First-principles data

At the PBEsol on HSE06 geometries level, a Ni dopant on an Al site in AlN (charge 0, spin 3/2, about C3v symmetry, nucleus: Ni with 4 N at 1.93 to 1.95 Å, part of the defect and with the most spin) (remark: not checked against measurements) shows a nuclear quadrupole coupling constant e²qQ/h of ⁶¹Ni of -4.63 MHz.
At the DD-PBE0 on HSE06 geometries level, a Ni dopant on a Ti site in rutile TiO2 (P4_2/mnm, #136) (charge +1, spin 1/2, about C1 symmetry, nucleus: Ni with 6 O at 1.85 to 1.89 Å, part of the defect, 1.85 Å from the atom with the most spin) (remark: not checked against measurements; this charge is never the stable one; the ground state is unsure) shows a nuclear quadrupole coupling constant e²qQ/h of ⁶¹Ni of -6.38 MHz.
According to r2SCAN on HSE06 geometries, Ni on Zr's site in monoclinic ZrO2 (P21/c) (charge -1, spin 1/2, about C1 symmetry, nucleus: Ni with 6 O at 1.86 to 2.19 Å, part of the defect and with the most spin) (remark: not checked against measurements) has a nuclear quadrupole coupling constant e²qQ/h of ⁶¹Ni of -28.0 MHz.
At the DD-PBE0 on HSE06 geometries level, Ni on Sn's site in rutile SnO2 (P42/mnm) (charge -2, spin 1, about D2h symmetry, nucleus: Ni with 6 O at 2.08 to 2.09 Å, part of the defect and with the most spin) (remark: not checked against measurements) shows a nuclear quadrupole coupling constant e²qQ/h of ⁶¹Ni of -3.98 MHz.
At the HSE06 level, a Ni dopant on a La site in hexagonal La2O3 (charge 0, spin 3/2, about C3v symmetry, nucleus: Ni with 4 O at 1.86 to 1.94 Å, part of the defect and with the most spin) (remark: not checked against measurements) shows a nuclear quadrupole coupling constant e²qQ/h of ⁶¹Ni of -39.4 MHz and an asymmetry parameter of the electric-field-gradient (EFG) tensor of 0.00.
At the HSE06 level, a Ni dopant on a Ti site in tetragonal SrTiO3 (charge -2, spin 1, about C4h symmetry, nucleus: Ni with 6 O at 2.04 Å, part of the defect and with the most spin) (remark: not checked against measurements; some of the distortion may be the host's own) shows a nuclear quadrupole coupling constant e²qQ/h of ⁶¹Ni of -0.02 MHz.